According to r²SCANh, SnBeMg15Si15As24P8 in P1, triclinic has a formation energy of -0.4 eV/atom.

According to r²SCAN, Zn7Mg3Li10N10 in Pmn2_1, orthorhombic has a formation energy of -0.5 eV/atom.